First-principles data

Compound & Symmetry & Functional & Maximum spin magnetic moment on a single atom [Bohr magnetons] \\
\hline
tetragonal B$_{2}$MnMo$_{2}$ & P4/mbm & DFT (PBE) & 2.040 \\